{"compound": "GaAlNP", "space_group": "P3m1, #156", "system": "(112̄0) surface, t_film = 3.5 Å", "method": "SevenNet-l3i5 (machine-learned potential)", "surface energy [J/m2]": 0.34}
{"compound": "Ga₂PAs", "space_group": "P3m1, #156", "system": "(112̄0) surface, t_film = 4.0 Å", "method": "PET-OMAD-S (machine-learned potential)", "surface energy [J/m2]": 0.60}
{"compound": "2H-CuInO₂", "system": "(112̄0) surface, t_film = 8.2 Å", "method": "DFT-PBE", "remark": "doubtful: it includes the strain energy of another functional's geometry", "surface energy [J/m2]": 1.00}
{"compound": "Hf2CN", "space_group": "Pmmn", "system": "(010) surface, 9.1 Å film", "method": "PW91", "remark": "doubtful: it includes the strain energy of another functional's geometry", "surface energy [J/m2]": 1.50}
{"compound": "NiAg", "space_group": "P6̄m2, #187", "system": "(112̄0) surface, t_film = 8.2 Å", "method": "DFT-PBE", "surface energy [J/m2]": 0.98}
{"compound": "In₂GaNAs₂", "space_group": "Imm2, #44", "system": "(100) surface, t_film = 3.8 Å", "method": "PBE+D4", "remark": "doubtful: it includes the strain energy of another functional's geometry", "surface energy [J/m2]": 0.53}
{"compound": "hcp Cu", "system": "(0001) surface, t_film = 10.5 Å", "experimental value": "Cu (fcc, Fm-3m): mean surface energy 1.7 J/m²", "method": "vdW-DF-cx", "remark": "doubtful: it includes the strain energy of another functional's geometry", "surface energy [J/m2]": 1.75}
{"compound": "WMoSi₄", "space_group": "Cmmm, #65", "system": "(100) surface, t_film = 11.2 Å", "method": "DFT-PBE", "remark": "doubtful: it includes the strain energy of another functional's geometry", "surface energy [J/m2]": 2.24}
{"compound": "Au", "space_group": "Fm-3m", "system": "(111) surface, 9.5 Å film", "experimental value": "Au (Fm-3m): mean surface energy 1.41 J/m² (near melting point)", "method": "DFT-PBEsol", "surface energy [J/m2]": 0.98}
{"compound": "Zn₃Si₂GeN₆", "space_group": "P31m, #157", "system": "(101̄0) surface, t_film = 9.4 Å", "method": "DFT-PBE", "surface energy [J/m2]": 1.03}
{"compound": "rutile-type SiO₂", "system": "(100) surface, t_film = 12.7 Å", "experimental value": "SiO2 (phase not stated): mean surface energy 0.307 J/m² (silica)", "method": "DFT-PBE", "surface energy [J/m2]": 0.95}
{"compound": "TiPdSi₂", "space_group": "Pmn2₁, #31", "system": "(100) surface, t_film = 7.8 Å", "method": "DFT-PBEsol", "remark": "doubtful: it includes the strain energy of another functional's geometry", "surface energy [J/m2]": 1.40}
{"compound": "rutile TiO2", "space_group": "P42/mnm", "system": "(100) surface, 7.0 Å film", "experimental value": "TiO2 (rutile, P42/mnm): mean surface energy 2.2 J/m² (anhydrous surface)", "method": "DFT (LDA)", "remark": "doubtful: it includes the strain energy of another functional's geometry", "surface energy [J/m2]": 1.14}
{"compound": "B1 MgS", "system": "(001) surface, t_film = 13.1 Å", "method": "LDA (VWN)", "remark": "doubtful: it includes the strain energy of another functional's geometry", "surface energy [J/m2]": 0.60}
{"compound": "chalcopyrite CuInSe₂", "space_group": "I4̄2d, #122", "system": "(110) surface, t_film = 6.1 Å", "method": "DFT (LDA)", "surface energy [J/m2]": 0.53}
{"compound": "HInO₂", "space_group": "Pmn2₁, #31", "system": "(100) surface, t_film = 6.7 Å", "method": "PW91", "remark": "doubtful: it includes the strain energy of another functional's geometry", "surface energy [J/m2]": 1.13}
{"compound": "GaAl₄As₅", "space_group": "I4̄, #82", "system": "(100) surface, t_film = 4.5 Å", "method": "DFT-PBE", "remark": "doubtful: it includes the strain energy of another functional's geometry", "surface energy [J/m2]": 1.17}
{"compound": "InGaNAs", "space_group": "R3m, #160", "system": "(112̄0) surface, t_film = 7.2 Å", "method": "DFT-PBEsol", "surface energy [J/m2]": 0.02}
{"compound": "ZrPdSn", "space_group": "F4̄3m, #216", "system": "(110) surface, t_film = 6.7 Å", "method": "vdW-DF-cx", "remark": "doubtful: it includes the strain energy of another functional's geometry", "surface energy [J/m2]": 2.01}
{"compound": "Hg₅SSe₂Te₂", "space_group": "R3m, #160", "system": "(112̄0) surface, t_film = 4.4 Å", "method": "PET-OMAD-S+D3(BJ) (machine-learned potential)", "surface energy [J/m2]": 0.33}
{"compound": "KCu₃S₂", "space_group": "C2/m, #12", "system": "(100) surface, t_film = 13.2 Å", "method": "BLYP", "remark": "doubtful: it includes the strain energy of another functional's geometry", "surface energy [J/m2]": 0.37}
{"compound": "Ti2MoAl", "space_group": "Fm-3m", "system": "(110) surface, 6.7 Å film", "method": "DFT-PBEsol", "surface energy [J/m2]": 2.29}
{"compound": "θ-Al₂Cu", "system": "(101) surface, t_film = 3.7 Å", "method": "DFT-PBEsol", "surface energy [J/m2]": 1.35}
{"compound": "SnO₂", "space_group": "P3₁21, #152", "system": "(0001) surface, t_film = 10.6 Å", "method": "DFT-r2SCAN", "surface energy [J/m2]": 0.67}
{"compound": "TiN", "system": "(110) surface, t_film = 10.4 Å", "method": "WC", "remark": "doubtful: it includes the strain energy of another functional's geometry", "surface energy [J/m2]": 3.14}
{"compound": "TiVSi4", "space_group": "Amm2", "system": "(010) surface, 6.9 Å film", "method": "optB88-vdW", "remark": "doubtful: it includes the strain energy of another functional's geometry", "surface energy [J/m2]": 1.82}
{"compound": "Si₃CSn₂", "space_group": "Imm2, #44", "system": "(010) surface, t_film = 5.9 Å", "method": "DFT-PBEsol", "surface energy [J/m2]": 0.95}
{"compound": "TiAlN2", "space_group": "P3m1", "system": "(11-20) surface, 9.5 Å film", "method": "PET-OMat-S (machine-learned potential)", "surface energy [J/m2]": 1.61}
{"compound": "alpha-Ti", "space_group": "P63/mmc", "system": "(0001) surface, 9.2 Å film", "experimental value": "Ti (P63/mmc): mean surface energy 1.7 J/m²", "method": "DFT-PBEsol", "surface energy [J/m2]": 2.16}
{"compound": "WRu", "space_group": "R3̄m, #166", "system": "(112̄0) surface, t_film = 4.1 Å", "method": "DFT-PBE", "remark": "doubtful: it includes the strain energy of another functional's geometry", "surface energy [J/m2]": 2.72}
{"compound": "Mg₃ZnO₄", "space_group": "R3̄m, #166", "system": "(112̄0) surface, t_film = 6.0 Å", "method": "SevenNet-0 (machine-learned potential)", "surface energy [J/m2]": 1.92}
{"compound": "Na₂SeO", "space_group": "P4/mmm, #123", "system": "(110) surface, t_film = 4.1 Å", "method": "MACE-MPA-0 (machine-learned potential)", "surface energy [J/m2]": 0.36}